* baddeleyite-type HfO2, pair made of an O vacancy defect and Ca incorporated on the Hf sublattice, charge -1, spin 1/2, on the O site with 3 Hf at a mean 2.08 Å, about C1 symmetry, nucleus: O with 3 Hf at 2.04 to 2.18 Å, 3.73 Å from the atom with the most spin: DFT-HSE06 principal ¹⁷O hyperfine value (smallest in size) -6.10 MHz, principal ¹⁷O hyperfine value (middle in size) -6.62 MHz, principal ¹⁷O hyperfine value (largest in size) -10.5 MHz, core-polarization part of the isotropic ¹⁷O hyperfine coupling 0.67 MHz
* bare In0.5Ga0.5As(110), F atom (bonded to C; one of 6 alike) of intact adsorbed hexafluoroacetylacetone (enol), coverage 0.69 per nm²: r2SCAN ΔSCF on r2SCAN+rVV10 geometries (remark: not checked against measurements; the alloy is an ordered stand-in) core-level F 1s binding-energy shift (relative to F bonded to C in gaseous Hhfac, a mean over 6 such atoms) -1.88 eV, initial-state part of the F 1s shift (relative to F bonded to C in gaseous Hhfac, a mean over 6 such atoms) -0.46 eV, final-state (screening) part of the F 1s shift (relative to F bonded to C in gaseous Hhfac, a mean over 6 such atoms) -1.42 eV
* ScN in Fm-3m, (211) surface, 15.6 Å slab, with a stepped cut in a cell of 6.36 × 7.79 Å, for the outermost Sc atom: DFT-r2SCAN (remark: may depend on the slab's thickness) Bader charge 1.70 e, shortest Sc-N distance 1.96 Å
* pristine Ru(0001) slab, gain peak (mostly the C-H stretch of CH3 bonded to Ru and Si; the higher in wavenumber of 2 such) in the infrared difference spectrum (after less before, reacting groups only, field normal to the surface, 20 cm-1 line width) of the step SiHMe3 → SiMe3* + H*, 1.0 nm² surface cell: r2SCAN+rVV10 (remark: such values missed their lab check in r2SCAN+rVV10; the product may have lower forms) harmonic wavenumber 3021 cm-1
* H-terminated Si0.5Ge0.5(100)-(2×1) (one H per dimer atom), band of the antisymmetric C-H stretch of CH2 bonded to C and N (one mode per cell) at the reacting site after the step Si-H* + Hf(NEtMe)4 → Si-Hf(NEtMe)3* + HNEtMe, 1.2 nm² surface cell: rev-vdW-DF2 (remark: not checked against measurements; one random arrangement of the alloy; the product may have lower forms) infrared intensity (per cell, field normal to the surface) 10 km/mol
* Al(C2H5)3 adsorbed on Al/Sc-terminated Al3Sc(111) precovered with 3.4 N(CH3)2 per nm², 1.16 nm² cell: optB88-vdW//rev-vdW-DF2 (remark: the same calculation in rev-vdW-DF2 missed its lab check on clean surfaces) adsorption energy (negative if bound) -0.79 eV
* Ge(111) with a monolayer of H (one on each outermost Ge atom), etch step (*Ge)GeH2Cl + HCl(g) → *GeH + GeH2Cl2(g) (HCl breaking the last Ge-Ge back bond), cell area 1.25 nm²: transition-state theory on rev-vdW-DF2//r2SCAN+rVV10 (remark: r2SCAN+rVV10 missed its lab check on barriers) log10 of the rate of crossing the barrier in s⁻¹ (from the gas at 1 Torr, per free site, 25 °C) -19.4, log10 of the rate of crossing the barrier in s⁻¹ (from the gas at 1 Torr, per free site, 250 °C) -9.7, log10 of the rate of crossing the barrier in s⁻¹ (from the gas at 1 Torr, per free site, 600 °C) -4.4, log10 of the rate constant of crossing the barrier in s⁻¹ (from the adsorbed state, 25 °C) -13.7, log10 of the rate constant of crossing the barrier in s⁻¹ (from the adsorbed state, 250 °C) -2.5
* bulk solid phase of FeCl2 in C2/m, etch reaction FeCl2(s) + CH4(g) → FeCl(CH3)(g) + HCl(g): RPBE//r2SCAN+rVV10 (remark: only r2SCAN+rVV10 has a lab check's verdict) overall reaction energy per atom removed 2.62 eV